formula & space group & system & functional & remark & result \\
\hline
NiAl & I41/amd & - & optB86b-vdW & - & DOS within ~0.4 eV of E$_F$ 0.275 states/eV per atom \\
Nb4 Pt1 Ta5 & P4/mmm & - & vdW-DF-cx & - & calculated band gap 0.00 eV \\
Mg3Zr2 & R-3m & (10-11) surface, 11.0 Å film & r2SCAN+SOC & doubtful: it includes the strain energy of another functional's geometry & surface energy per unit area 1.22 J/m^2 \\
As1 Cd1 Ge1 P1 & Cc & Si$_\text{P}$, 1/8 substitution & AM05 & doubtful: it includes the strain energy of another functional's geometry & substitution energy 1.26 eV \\
Ag1 Ga1 Se4 Zn2 & I-42m & P$_\text{Se}$, 1/16 substitution & vdW-DF-C09 & - & calculated largest gap near E$_F$ 0.807 eV; calculated energy of the lowest unoccupied state relative to the highest occupied state 0.000 eV \\
EuF3 & Pnma & (010) surface, 10.5 Å film & DFT-r2SCAN & - & ionization potential 8.52 eV \\
Bi2 Ge1 Rh3 & Cmc2$_1$ & (0 1 0) slab, 10.1 Å slab & DFT-HSE06 & - & electron work function 4.60 eV \\
Be1 Hg2 Se1 Te3 Zn1 & Pm & - & PBEsol+D3(BJ) & doubtful: it includes the strain energy of another functional's geometry & E$_{mix}$ (ref. Hg$_3$ZnSeTe$_3$ and Be$_3$ZnSeTe$_3$, both Pmm2) 7.789 meV/atom \\
Ta6 Ti1 W5 & Immm & - & PET-OMat-S (machine-learned potential) & - & incompressibility 218 GPa \\
Ca2HfIr3 & P63/mmc & (10-10) surface, 4.9 Å film & DFT-r2SCAN & - & calculated band gap 0.00 eV \\
YbNi$_2$B$_2$C (ytterbium nickel borocarbide) & I4/mmm & - & MACE-MPA-0 (machine-learned potential) & - & formation energy -0.47 eV per atom \\
Ge1 Mg2 N4 Sn1 & I-4 & - & DFT-HSE06 & - & unit-cell edge length a 6.704 Å; lattice parameter b 9.064 Å; lattice constant c 4.740 Å; mass per unit volume 4.826 g cm⁻³; mean NN distance 1.948 Å; average bond length from Sn to its 4 closest atoms 2.056 Å \\